Calculated properties

Task: estimate the GLLB-SC result for ordered Mg0.5Zn0.5Se (11-20) (space group R3m, no. 160) (4.1 Å thick).
Answer: calculated smallest direct gap 4.998 eV

Q: What does HSE06@PBE give for ordered Sn0.5Ge0.5Se (space group Pmc2_1, no. 26)?
A: The calculated smallest direct gap is 1.391 eV.

Task: estimate the HSE result for chalcopyrite silver aluminum disulfide (110) (space group I-42d, no. 122) (6.0 Å thick).
Answer: calculated smallest direct gap 2.844 eV
As measured, bulk AgAlS2 (chalcopyrite, I-42d) has a band gap of 3.13 eV.

Q: What does HSE give for the (11-20) surface of CdHgSe2 (space group P3m1) (8.8 Å film)?
A: The calculated smallest direct gap is 1.831 eV.

Q: What does HSE06@PBE give for Pb2SnSe2Te (010) (space group Imm2, no. 44) (6.2 Å thick)?
A: The calculated smallest direct gap is 1.228 eV.

Task: estimate the HSE03 result for GeSc2Se2Te2 (space group Imm2).
Answer: calculated smallest direct gap 0.890 eV

Task: estimate the HSE06@PBE result for a film, in (111) orientation, of rubidium sulphide (thickness ≈ 9 Å, K substituted for the outermost Rb).
Answer: calculated smallest direct gap 2.926 eV

Q: What does HSE give for the (010) surface of In3P2As (space group Imm2) (19.2 Å film)?
A: The calculated smallest direct gap is 1.258 eV.